Simulation summary

[DFT (r2SCAN)] NiRuRhPt in I-4m2: EFG tensor eigenvalue V_zz for Ru = -0.61 ×10²¹ V/m²
[r2SCAN+rVV10] ordered NbTe0.5S1.5 in Pm, No. 6: S a-axis RMS displacement at 298 K = 0.085 Å, root-mean-square displacement of sulfur atoms along b at 298 K = 0.087 Å, rms displacement of S along c at 298 K = 0.094 Å
[DFT (r2SCAN)] Sc4N2Se3 in C2/m, No. 12: polaron mass for electrons = 1.3 mₑ
[r2SCAN + spin-orbit coupling] Ba2B10O17 in P-1, electrons: maximum PF/τ at 600 K = 4.9 ×10¹⁰ W/(m K² s), maximum PF/τ at 900 K = 6.6 ×10¹⁰ W/(m K² s)
[DFT (r2SCAN)] Y4Co3 in R-3m, No. 166 (remark: With all its spins parallel, the crystal lies 49 meV per spin above this order in r2SCAN, which is far more than in the model. So its spins don't follow the model, and none of these values can be relied on): Curie-Weiss temperature θ_CW = 380 K
[DFT (r2SCAN)] Mg3Au2In3 in P-62m, No. 189: EFG tensor eigenvalue V_zz for Au = 11.2 ×10²¹ V/m², quadrupole asymmetry parameter for gold = 0.00
[DFT (r2SCAN)] Co2Si on Si(001), with segregated Ga: specific interfacial energy = 0.65 J m⁻²
[DFT (r2SCAN)] Ti6SnSb in Pm-3, No. 200: Curie-Weiss temperature θ_CW = 243 K
[HSE06 + spin-orbit coupling] Ir2ZnB2 in I4/mmm, No. 139, positive charge carriers (holes): thermopower at 900 K for a doping level of 1e+18 cm⁻³ = 19 uV/K, thermopower at 900 K for a doping level of 1e+19 cm⁻³ = 20 uV/K, thermopower at 900 K for a doping level of 1e+20 cm⁻³ = 23 uV/K, thermopower at 900 K for a doping level of 1e+21 cm⁻³ = 37 uV/K
[DFT (r2SCAN)] BaMg2IrGe in P4/mmm: EFG tensor eigenvalue V_zz for Ir = -4.62 ×10²¹ V/m², quadrupole asymmetry parameter for iridium = 0.00, magnitude of C_Q(Ir) = 91.2 MHz, highest NQR transition frequency for Ir = 45.6 MHz
[DFT (r2SCAN)] IrSe2F in C2/m, No. 12, iridium-193 Mössbauer spectra: quadrupole splitting (QS) at the Ir site = -3.91 mm/s, EFG tensor eigenvalue V_zz for Ir = -23.9 ×10²¹ V/m², quadrupole asymmetry parameter for iridium = 0.62
[DFT (r2SCAN)] V2AuC in R-3m: magnitude of C_Q(Au) = 213 MHz, highest NQR transition frequency for Au = 106 MHz, EFG tensor eigenvalue V_zz for C = 0.01 ×10²¹ V/m²
[HSE06 + spin-orbit coupling] CuPtRhS4 in Imma, No. 74, positive charge carriers (holes): thermopower at 600 K for a doping level of 1e+18 cm⁻³ = 830 uV/K, thermopower at 600 K for a doping level of 1e+19 cm⁻³ = 632 uV/K, thermopower at 600 K for a doping level of 1e+20 cm⁻³ = 433 uV/K, thermopower at 600 K for a doping level of 1e+21 cm⁻³ = 233 uV/K
[r2SCAN with HSE06 band edges] AgInW2O8 in P2/c, No. 13, Nb_W defect, under the most favorable growth conditions for the defect (remark: further charges may be stable): defect formation energy of the 0 charge state for E_F at the valence band edge = 1.35 eV, defect formation energy of the -1 charge state for E_F at the valence band edge = 2.30 eV
[HSE06+D3] β-FeSe in P4/nmm, No. 129 (remark: D3 may have made this false; it relaxed far from the starting structure): local spin moment on Fe = 3.38 Bohr magnetons
[r2SCAN + spin-orbit coupling] CrPdPt2 in P4/mmm: orbital moment μ_L of Cr for spins parallel to the c axis = 0.047 Bohr magnetons
[r2SCAN+rVV10 with HSE06 band edges] Pnna SnWO4(010) on R-3c RhF3(01-12): band offset VBM(SnWO4) − VBM(RhF3) = 0.92 eV, band offset CBM(SnWO4) − CBM(RhF3) = -0.55 eV
[DFT (r2SCAN)] Sc6Bi2As in P-62m: Curie-Weiss temperature θ_CW = -92 K
[r2SCAN + spin-orbit coupling] Mg3MnNi8 in R3m: magnetocrystalline anisotropy coefficient = -0.024 MJ/m³, magnetic anisotropy energy (MAE) = -0.0045 meV per magnetic atom
[r2SCAN + spin-orbit coupling] ScCo2Al in P4/mmm, No. 123: magnetocrystalline anisotropy coefficient = -0.59 MJ/m³, magnetic anisotropy energy (MAE) = -0.098 meV per magnetic atom
[r2SCAN+rVV10 with HSE06 band edges] R-3m Bi2GeTe4(0001) on Pnma PbCl2(001) (remark: this method missed its lab check): band offset CBM(Bi2GeTe4) − CBM(PbCl2) = -1.98 eV
[DFT (r2SCAN)] Pd8Sn in I4/mmm, No. 139: hyperbolic window width = 0.00 eV
[r2SCAN with HSE06 band edges] SrSnSi3O9 in P-6c2, No. 188, Gd_Sr defect, under the most favorable growth conditions for the defect: midgap formation energy = 0.67 eV
[DFT (r2SCAN)] Sr2PtGe in P21/m: EFG tensor eigenvalue V_zz for Pt = -47.4 ×10²¹ V/m², quadrupole asymmetry parameter for platinum = 0.10, quadrupole asymmetry parameter for germanium = 0.52
[DFT (r2SCAN)] Sc7Ir2Te2 in Imm2, No. 44: EFG tensor eigenvalue V_zz for Ir = 33.1 ×10²¹ V/m², quadrupole asymmetry parameter for iridium = 0.55, magnitude of C_Q(Ir) = 654 MHz, highest NQR transition frequency for Ir = 343 MHz
[HSE06 + spin-orbit coupling] MgPd2PtO6 in Cmmm, No. 65: intrinsic σ/τ at 300 K = 0.0038 ×10¹⁸ per Ω m s, intrinsic σ/τ at 600 K = 0.31 ×10¹⁸ per Ω m s, intrinsic σ/τ at 900 K = 2.0 ×10¹⁸ per Ω m s
[DFT (r2SCAN)] Hf4C2N in C2/m, No. 12: lowest bulk plasmon energy = 17.11 eV, hyperbolic window width = 0.00 eV
[HSE06 + spin-orbit coupling] Sr4BiAsO in I4mm, No. 107: undoped electrical conductivity over relaxation time along the a axis at 600 K = 3.9e-05 ×10¹⁸ per Ω m s, undoped electrical conductivity over relaxation time along the a axis at 900 K = 0.0035 ×10¹⁸ per Ω m s, intrinsic c-axis conductivity per unit relaxation time (σ_c/τ) at T = 600 K = 5.3e-06 ×10¹⁸ per Ω m s, intrinsic c-axis conductivity per unit relaxation time (σ_c/τ) at T = 900 K = 0.00049 ×10¹⁸ per Ω m s
[DFT (r2SCAN)] VPt6Au in P4/mmm, No. 123: EFG tensor eigenvalue V_zz for Au = 5.90 ×10²¹ V/m², quadrupole asymmetry parameter for gold = 0.00
[r2SCAN + spin-orbit coupling] Ca3TeS2 in P-3m1, No. 164: S_a (undoped, 600 K) = -93 uV/K, Seebeck coefficient along c at zero doping and T = 600 K = -1205 uV/K
[HSE06 + spin-orbit coupling] Ba2AlTe4 in P21/m, No. 11, positive charge carriers (holes): thermopower at 600 K for a doping level of 1e+18 cm⁻³ = 0 uV/K, thermopower at 600 K for a doping level of 1e+19 cm⁻³ = 0 uV/K, thermopower at 600 K for a doping level of 1e+21 cm⁻³ = 4 uV/K
[r2SCAN+rVV10] Tl(0001)/Pb-ended PbTiO3(100) (tetragonal perovskite structure) interface: film–substrate separation = 3.02 Å